Simulation summary

PET-OMAD-S (machine-learned potential) predicts that trigonal ZrTi2N3 (P-3m1) has a heat of formation of -1.93 eV atom⁻¹.

LDA gives substitutional N on the O site (N_O) (next to 3 Ga) in monoclinic GaAlO3 (Cm) (16.7% N-doped) a total magnetization of the cell of 1 Bohr magnetons and a largest local spin magnetic moment μ_spin of 0.712 Bohr magnetons.

GGA-PBEsol predicts that Ag substituting for Mg in MgPbO3 (R3c) (25% Ag) has a lattice parameter a of 5.479 angstrom, a lattice parameter c of 14.50 angstrom, a mean distance between the dopant and its 6 nearest neighbours of 2.255 angstrom and a ΔV_atom/V_atom of 3.678 %.

GGA-PBEsol gives triclinic Ba4Hf3ZrS12 (P-1) a V/N of 23.9 Å³/atom.

GGA-PBE gives a sheet of W2Mo2Te7Se (remark: doubtful: it includes the strain energy of another functional's geometry) a ΔE_mix vs. isostructural 2D WMoTe4 and 2D WMoSe4 of -5.986 meV per atom.

r2SCAN+D3(BJ) gives an orthorhombic ordered Mg0.25Cd0.75O(010) slab (Amm2) (d_slab = 13.0 Å) a conduction band minimum below the vacuum level of 4.86 eV.

r2SCAN+rVV10 gives the neutral Zr self-interstitial (Zr_i) in orthorhombic ZrO2 (Pbcn) (24-atom supercell) a total magnetization of the cell of 2 Bohr magnetons and a largest local spin magnetic moment μ_spin of 0.653 Bohr magnetons.

LDA gives ZrGe (P63/mmc) a heat of formation of -0.62 eV atom⁻¹.

GGA-PBE gives CdIrO3 (Cmcm) a heat of formation of -0.77 eV atom⁻¹.

PBE+D3(BJ) gives a trigonal ordered HgS0.5Se0.5(11-20) slab (P3m1) (d_slab = 6.4 Å) a calculated minimum direct band gap of 1.290 eV.

PBE+D3(BJ) predicts that substitutional Zn on the In site (Zn_In) in hexagonal ordered In0.5Ga0.5Se (P-6m2) (1 of 8 replaced) has a lattice parameter a of 3.891 angstrom, a lattice parameter c of 16.06 angstrom, a mean distance between the dopant and its 4 nearest neighbours of 2.497 angstrom and a ΔV_atom/V_atom of -2.420 %.

GGA-PBEsol predicts that Mg substituting for Ti in TiSb2 (I4/mcm) (1 in 8) has a substitution energy of 1.44 eV.